Computed values

Task: estimate the transition-state theory on HSE06-D3(BJ)//r2SCAN+rVV10 result for the reaction OH* + EtOH → OEt* + H2O (surface group's replacement) on hydroxylated anatase TiO2(001) (4.7 terminal OH nm⁻²) (surface supercell of 1.28 nm²) (remark: not checked against measurements; the products lie above the transition state).
Answer: log10 of the rate constant of crossing the barrier in s⁻¹ (from the adsorbed state, 300 °C) 8.5 and log10 of the rate constant of crossing the barrier in s⁻¹ (from the adsorbed state, 400 °C) 9.1

Task: estimate the LAK on r2SCAN geometries result for MgZnO2(Pmc21):Sb_Zn 6.25%, 1.3×10²¹ cm⁻³ (ordered alloy, neutral dopants (periodic supercell), pristine r2SCAN lattice, site symmetry Cs, spin-orbit coupling excluded) (remark: not checked against measurements; another form is close in energy, and other methods may prefer it).
Answer: Fermi level above the conduction band edge (undoped host with as many electrons in rigid bands) 1.084 eV and density of states at the Fermi level (undoped host with as many electrons in rigid bands) 2.3e+21 per eV per cm³

Q: What does binary-encounter-Bethe (BEB) theory on G0W0 levels//ωB97X-D3(BJ) give for gaseous As(vinyl) (name: vinylarsenic) (remark: this method missed its lab check)?
A: The peak total electron-impact ionization cross section is 9.56 Å².

Task: estimate the PBE0-D3(BJ)/SMD//B3LYP-D4 result for the aqueous oxidation of the Si-Ge bond of Si(OH)3-Ge(GeH3)3 (a cluster model of SiGe) by HO2⁻ (3 further explicit waters, etchant at 1 mol/L, multistep oxidation) (remark: this method missed its lab check).
Answer: Gibbs energy of the first transition state relative to the separated reactants (Si-O forms, 25 °C) 17.6 kJ/mol, Gibbs energy of the intermediate relative to the separated reactants (adduct, 25 °C) 0.4 kJ/mol, Gibbs energy of the second transition state relative to the separated reactants (Ge-O forms, Si-Ge breaks, O-O breaks and H transfer, 25 °C) 1.2 kJ/mol and Gibbs energy of the product complex relative to the separated reactants (25 °C) -436.8 kJ/mol